Simulation summary

Within HSE06 on r2SCAN geometries, a Zn atom (bonded to 4 O at 1.90 to 2.30 Å) in low-density non-crystalline InGaZnO4 (mass density 5.24 g/cm³) (defect-free, quenched sample 6) (remark: such values missed their lab check; a learned potential made the glass) is found to have a ⁶⁷Zn C_Q of 37.4 MHz.